Computed values

When monoclinic MgCd2Zn2S5 (Cm) is calculated with GAM, the directionally averaged hole effective mass (harmonic mean) is 0.546 mₑ.
When the monoclinic HfAu5 (100) surface (C2/m) (13.2 Å thick) is calculated with PET-OMAD-S (machine-learned potential), the surface energy σ is 1.30 J/m^2.
We ran HSE on the Au(Rh) defect in hexagonal Mg2RhSn (P63/mmc) (1 in every 8 substituted) and found that its energy of substitution is 0.54 eV.
We ran r²SCAN on monoclinic CeYRh2P2 (Pc) and found that its DOS within ~0.4 eV of E_F is 1.306 states/eV per atom and its mixing enthalpy with respect to I41md YRhP and I41md CeRhP is 2.130 meV per atom.
When a sheet of Mo4S5Se2Te (Pm) (1 layer) is calculated with PET-MAD-S 1.6+D3(BJ) (machine-learned potential), the energy of cleavage is 0.43 J/m^2.
When the Cd(Ag) defect in tetragonal CaAgZnSi2 (I-4m2) (1 in every 5 substituted) is calculated with GGA-PBEsol, the DOS within ~0.4 eV of E_F is 0.187 states/eV per atom.
When trigonal RbKAg2Te2 (P-3m1) is calculated with r2SCAN+D4, the theoretical lowest direct band-gap energy E_dir is 0.870 eV.
We ran GGA-PBEsol on hexagonal La6GaSn2 (P-62m) and found that its ΔH_f is -0.57 eV/atom.
We ran GGA-PBEsol on the neutral Vac(La) defect (site 2 of 3) in trigonal La7YCo3 (P3) (33-atom simulation cell, with respect to the elemental phases) and found that its E_f is 1.38 eV.
When the rhombohedral La2PtSe (10-10) surface (R-3m) (12.0 Å thick) is calculated with HSE, the workfunction is 3.19 eV.
We ran HSE on As substituting for Si in GdMnSi (P4/nmm) (1 in 8) (remark: doubtful: it includes the strain energy of another functional's geometry) and found that its energy of substitution is -1.02 eV.
When tetragonal VGeO4 (I41md) is calculated with r²SCAN (remark: doubtful), the CBM effective mass is 2.55 mₑ.